| Compound | System | Method | Remark | E_top − E_top(clean surface) for the proposed reaction path, both vs. gas phase [eV] |
|---|---|---|---|---|
| decomposition of RhF4* to RhF3* + F* over Al/Rh-terminated RhAl(110) in the presence of preadsorbed atomic carbon (7.9 atoms/nm²) | 1.01 nm² surface supercell | rev-vdW-DF2 | this method missed its lab check on clean surfaces' barriers; the layer has a lower arrangement that the search missed; the surface itself rearranges; counts from the reactant's rearranged layer; may include a further rebuilding of the surface; the layer is metastable; no saddle was found on the path; further bonds break past the saddle | -2.87 |
| reaction Sc(MeCp)3* → Sc(MeCp)2* + (MeCp)* on Al/Sc-terminated Al3Sc(111) precovered with 6.9 H per nm² | 2.03 nm² surface supercell | RPBE//rev-vdW-DF2 | the barrier may be too high, as the path starts above the reactants' lowest state; the surface itself rearranges; the search may have missed a lower arrangement of the layer; no saddle was found on the path; the clean surface's value is doubtful | -0.37 |
| TaI5* scission to TaI4* + I* on Al-terminated Al3Ta (110) precovered by 5.7 I nm⁻² | 1.4 nm² surface supercell | rev-vdW-DF2 | this method missed its lab check on clean surfaces' barriers; the layer rearranges into a higher form than its reference, and a lower one may exist; no saddle was found on the path; it binds differently on the clean surface | 2.46 |